Task: estimate the PBEsol ΔSCF on r²SCAN+rVV10 geometries result for a C atom (bonded to N and 2 C; C-N 1.38 Å, C-C 1.40 Å) of intact adsorbed benzotriazole on dehydrated amorphous SiO2 with strained, exposed Si sites and 1.4 free OH/nm² (surface concentration Γ = 0.69 nm⁻²) (remark: its lab check passed, but had no case like this; one small patch, and a learned potential made the glass; the surface is metastable, as it has a lower form).
Answer: binding energy E_b of the carbon 1s level with respect to the vacuum level of the surface without adsorbates (calibrated to one measured line) 292.72 eV